DFT results

## BaAlGaB2O7 (R3)
MACE-MPA-0+D3(BJ) (machine-learned potential) results
formation energy per atom: -2.76 eV atom⁻¹

## UCuO4 (P21/c)
GGA-PBEsol results
formation energy per atom: -2.24 eV atom⁻¹

## Sr4CaCdAl14 (I-42m)
vdW-DF results
remark: doubtful: it includes the strain energy of another functional's geometry
formation energy per atom: -0.33 eV atom⁻¹

## AgAsO3 (C2/m)
GGA-PBEsol results
formation energy per atom: -0.91 eV atom⁻¹

## La3N2S (P-3m1)
GGA-PBEsol results
formation energy per atom: -1.70 eV atom⁻¹

## orthorhombic WB
TM results
remark: doubtful: it includes the strain energy of another functional's geometry
formation energy per atom: -0.43 eV atom⁻¹
expt.: WB (I41/amd): formation enthalpy = -17 kcal/mol, or -0.369 eV/atom (298 K)

## Sc8Hf2Zr (P-1)
GGA-PBEsol results
remark: doubtful: it relaxed to a cell whose proportions differ from the given one's by over 8%
formation energy per atom: 0.04 eV atom⁻¹

## Cu2HfP2 (P-3m1)
DFT-LDA results
remark: doubtful: it includes the strain energy of another functional's geometry
formation energy per atom: -0.67 eV atom⁻¹

## MnCoGe (Pnma)
r²SCAN results
formation energy per atom: -0.26 eV atom⁻¹

## RuB (Immm)
vdW-DF3-opt2 results
remark: doubtful: it includes the strain energy of another functional's geometry
formation energy per atom: -0.30 eV atom⁻¹

## SrRuZnP (P4/nmm)
r²SCAN results
formation energy per atom: -0.68 eV atom⁻¹

## RuRhPt2Al4 (P4mm)
GGA-PBEsol results
formation energy per atom: -0.94 eV atom⁻¹